Calculated properties

Calculations on an O atom (bonded to 1 In and 2 Ga; 2.71 Å from the defect) at an O vacancy (charge 0; the missing O was bonded to 2 In and 2 Ga; nearest metals Ga at 1.5 Å, In at 1.9 Å, In at 2.3 Å, Ga at 2.5 Å and Ga at 3.4 Å) in amorphous InGaO_x (In/Ga = 1/2) with DFT-r2SCAN (remark: not checked against measurements; a learned potential made the glass; with the core hole its sign may differ) yield an initial-state oxygen 1s core-electron binding energy minus its mean value in the film without defects of -0.38 eV and an initial-state O 1s core-level shift (CLS) from the same atom's binding energy in the pristine structure of 0.28 eV.
Calculations on an O atom (bonded to 1 In, 1 Ga and 1 Zn; 3.07 Å from the defect) at an O vacancy holding one H (charge +1; as H on metal; the missing O was bonded to 1 In, 1 Ga and 1 Zn; nearest metals Zn at 1.7 Å, Ga at 2.0 Å, In at 2.6 Å, Ga at 3.1 Å and Ga at 3.2 Å) in amorphous 1:3:2 indium-gallium-zinc oxide with DFT-r2SCAN (remark: not checked against measurements; a learned potential made the glass; without the cell's charged background, about 0.2 eV higher per unit of positive charge; with the core hole its sign may differ) yield an initial-state oxygen 1s core-electron binding energy minus its mean value in the film without defects of 0.13 eV and an initial-state O 1s core-level shift (CLS) from the same atom's binding energy in the pristine structure of 0.21 eV.
With DFT-r2SCAN, we obtain for an O atom (bonded to 2 In and 1 Zn; 3.60 Å from the defect) at interstitial H (charge -1; as a hydroxyl; nearest metals Zn at 2.3 Å, Ga at 2.5 Å, In at 2.5 Å, Zn at 2.7 Å and Ga at 2.8 Å) in amorphous 4:1:1 indium-gallium-zinc oxide (remark: not checked against measurements; a learned potential made the glass; it may ionize in a larger cell; metals trap two of the electrons, and in HSE06 such forms are almost never as stable as charge +1; without the cell's charged background, about 0.2 eV higher per unit of positive charge; with the core hole its sign may differ) an initial-state oxygen 1s core-electron binding energy minus its mean value in the film without defects of -0.41 eV and an initial-state O 1s core-level shift (CLS) from the same atom's binding energy in the pristine structure of 0.04 eV.
With DFT-r2SCAN, we obtain for an O atom (bonded to 3 In; 3.35 Å from the defect) at an O vacancy holding two H (charge +2; as one H on metal and a hydroxyl; the missing O was bonded to 2 In and 2 Ga; nearest metals Ga at 2.0 Å, In at 2.2 Å, Ga at 2.2 Å, In at 2.7 Å and Ga at 3.4 Å) in amorphous In-Ga oxide (In:Ga = 3:1) (remark: not checked against measurements; a learned potential made the glass; without the cell's charged background, about 0.2 eV higher per unit of positive charge; with the core hole its sign may differ) an initial-state oxygen 1s core-electron binding energy minus its mean value in the film without defects of 0.10 eV and an initial-state O 1s core-level shift (CLS) from the same atom's binding energy in the pristine structure of 0.15 eV.
With DFT-r2SCAN, we obtain for an O atom (bonded to 2 In and 2 Zn; 3.19 Å from the defect) at interstitial H (charge -1; as a hydroxyl; nearest metals In at 2.4 Å, Zn at 2.5 Å, Zn at 2.6 Å, Zn at 2.8 Å and Zn at 2.9 Å) in amorphous InZnO_x (In/Zn = 1/3) (remark: not checked against measurements; a learned potential made the glass; it may ionize in a larger cell; metals trap two of the electrons, and in HSE06 such forms are almost never as stable as charge +1; includes a lasting rearrangement of the glass; without the cell's charged background, about 0.2 eV higher per unit of positive charge; with the core hole its sign may differ) an initial-state oxygen 1s core-electron binding energy minus its mean value in the film without defects of 0.24 eV and an initial-state O 1s core-level shift (CLS) from the same atom's binding energy in the pristine structure of -0.09 eV.
With DFT-r2SCAN, we obtain for an O atom (bonded to 3 In and 1 Zn; 3.04 Å from the defect) at interstitial H (charge -1; as a hydroxyl; nearest metals In at 2.7 Å, In at 2.8 Å, In at 2.9 Å, In at 3.0 Å and Zn at 3.1 Å) in amorphous In-Ga-Zn oxide (In:Ga:Zn = 3:1:1) (remark: not checked against measurements; a learned potential made the glass; metals trap two of the electrons, and in HSE06 such forms are almost never as stable as charge +1; includes a lasting rearrangement of the glass; without the cell's charged background, about 0.2 eV higher per unit of positive charge; with the core hole its sign may differ) an initial-state oxygen 1s core-electron binding energy minus its mean value in the film without defects of -0.09 eV and an initial-state O 1s core-level shift (CLS) from the same atom's binding energy in the pristine structure of -0.06 eV.
Calculations on an O atom (bonded to 2 In, 1 Ga and 1 Zn; 3.11 Å from the defect) at interstitial H (charge -1; as H on metal; nearest metals In at 1.7 Å, Ga at 2.9 Å, In at 2.9 Å, Ga at 3.4 Å and Ga at 3.5 Å) in low-density amorphous structure of InGaZnO4 at 5.53 grams per cubic centimetre with DFT-r2SCAN (remark: not checked against measurements; a learned potential made the glass; usually not the lowest form at this charge; includes a lasting rearrangement of the glass; without the cell's charged background, about 0.2 eV higher per unit of positive charge; with the core hole its sign may differ) yield an initial-state oxygen 1s core-electron binding energy minus its mean value in the film without defects of 0.51 eV and an initial-state O 1s core-level shift (CLS) from the same atom's binding energy in the pristine structure of 0.06 eV.
With DFT-r2SCAN, we obtain for an O atom (neighbours Ga at 1.80 Å (which has 4 O), Ga at 1.82 Å (4 O), Zn at 1.96 Å (4 O)) in amorphous GaZnO_x (Ga/Zn = 1/5) (quenched structure 1, no defects) (remark: not checked against measurements; a learned potential made the glass) an initial-state oxygen 1s core-electron binding energy minus its mean value in the film without defects of 0.20 eV.
With DFT-r2SCAN, we obtain for an O atom (bonded to 1 In, 1 Ga and 1 Zn; 1.77 Å from the defect) at interstitial H (charge +1; as a hydroxyl; nearest metals Ga at 2.3 Å, Zn at 2.4 Å, Ga at 2.8 Å, In at 3.1 Å and Zn at 3.2 Å) in amorphous In-Ga-Zn oxide (In:Ga:Zn = 4:2:3) (remark: not checked against measurements; a learned potential made the glass; without the cell's charged background, about 0.2 eV higher per unit of positive charge; with the core hole its sign may differ) an initial-state oxygen 1s core-electron binding energy minus its mean value in the film without defects of 0.03 eV and an initial-state O 1s core-level shift (CLS) from the same atom's binding energy in the pristine structure of 0.27 eV.
With DFT-r2SCAN, we obtain for an O atom (bonded to 1 In and 3 Zn; 3.91 Å from the defect) at interstitial H (charge +1; as a hydroxyl; nearest metals Zn at 2.5 Å, Zn at 2.5 Å, Zn at 2.5 Å, Zn at 2.6 Å and Zn at 2.7 Å) in amorphous In-Zn oxide (In:Zn = 1:5) (remark: not checked against measurements; a learned potential made the glass; without the cell's charged background, about 0.2 eV higher per unit of positive charge; with the core hole its sign may differ) an initial-state oxygen 1s core-electron binding energy minus its mean value in the film without defects of 0.12 eV and an initial-state O 1s core-level shift (CLS) from the same atom's binding energy in the pristine structure of 0.11 eV.
With DFT-r2SCAN, we obtain for an O atom (bonded to 3 In and 1 Zn; 2.99 Å from the defect) at an O vacancy (charge +2; the missing O was bonded to 2 In and 2 Zn; nearest metals Zn at 2.3 Å, In at 2.5 Å, In at 2.7 Å, Zn at 3.1 Å and Zn at 3.2 Å) in amorphous InZnO_x (In/Zn = 1/1) (remark: not checked against measurements; a learned potential made the glass; without the cell's charged background, about 0.2 eV higher per unit of positive charge; with the core hole its sign may differ) an initial-state oxygen 1s core-electron binding energy minus its mean value in the film without defects of 0.15 eV and an initial-state O 1s core-level shift (CLS) from the same atom's binding energy in the pristine structure of 0.33 eV.
Calculations on an O atom (bonded to 1 In, 1 Ga and 1 Zn; 3.23 Å from the defect) at an O vacancy (charge 0; the missing O was bonded to 1 In, 2 Ga and 1 Zn; nearest metals Ga at 1.6 Å, Ga at 1.7 Å, Zn at 1.8 Å, In at 2.8 Å and Ga at 3.2 Å) in amorphous 1:3:6 indium-gallium-zinc oxide with DFT-r2SCAN (remark: not checked against measurements; a learned potential made the glass; with the core hole its sign may differ) yield an initial-state oxygen 1s core-electron binding energy minus its mean value in the film without defects of -0.20 eV and an initial-state O 1s core-level shift (CLS) from the same atom's binding energy in the pristine structure of 0.10 eV.
With DFT-r2SCAN, we obtain for an O atom (bonded to 3 In; to 4 In without the defect; 3.44 Å from the defect) at an O vacancy holding one H (charge +1; as H on metal; the missing O was bonded to 4 In; nearest metals In at 1.8 Å, In at 2.6 Å, In at 2.6 Å, In at 3.6 Å and In at 3.6 Å) in am-In2O3 (remark: not checked against measurements; a learned potential made the glass; includes a lasting rearrangement of the glass; without the cell's charged background, about 0.2 eV higher per unit of positive charge; with the core hole its sign may differ) an initial-state oxygen 1s core-electron binding energy minus its mean value in the film without defects of -0.63 eV and an initial-state O 1s core-level shift (CLS) from the same atom's binding energy in the pristine structure of -0.77 eV.
With DFT-r2SCAN, we obtain for an O atom (bonded to 2 Ga and 1 Zn; 3.41 Å from the defect) at an O vacancy (charge +2; the missing O was bonded to 1 In, 2 Ga and 1 Zn; nearest metals Ga at 1.9 Å, Ga at 2.2 Å, Zn at 2.3 Å, In at 2.7 Å and Ga at 3.0 Å) in amorphous 2:3:1 indium-gallium-zinc oxide (remark: not checked against measurements; a learned potential made the glass; without the cell's charged background, about 0.2 eV higher per unit of positive charge; with the core hole its sign may differ) an initial-state oxygen 1s core-electron binding energy minus its mean value in the film without defects of 0.19 eV and an initial-state O 1s core-level shift (CLS) from the same atom's binding energy in the pristine structure of 0.60 eV.
Calculations on an O atom (bonded to 1 In, 1 Ga and 1 Zn; 3.31 Å from the defect) at interstitial H (charge +1; as a hydroxyl; nearest metals Ga at 2.4 Å, Zn at 2.5 Å, Ga at 3.2 Å, In at 3.3 Å and In at 3.6 Å) in amorphous 1:1:2 indium-gallium-zinc oxide with DFT-r2SCAN (remark: not checked against measurements; a learned potential made the glass; without the cell's charged background, about 0.2 eV higher per unit of positive charge; with the core hole its sign may differ) yield an initial-state oxygen 1s core-electron binding energy minus its mean value in the film without defects of 0.00 eV and an initial-state O 1s core-level shift (CLS) from the same atom's binding energy in the pristine structure of 0.17 eV.
With DFT-r2SCAN, we obtain for an O atom (bonded to 4 In; 3.12 Å from the defect) at an O vacancy holding two H (charge 0; as two H on metals; the missing O was bonded to 4 In; nearest metals In at 2.1 Å, In at 2.2 Å, In at 2.7 Å, In at 3.0 Å and In at 3.5 Å) in amorphous InZnO_x (In/Zn = 2/1) (remark: not checked against measurements; a learned potential made the glass; the structure isn't a minimum in HSE06; with the core hole its sign may differ) an initial-state oxygen 1s core-electron binding energy minus its mean value in the film without defects of 0.44 eV and an initial-state O 1s core-level shift (CLS) from the same atom's binding energy in the pristine structure of -0.02 eV.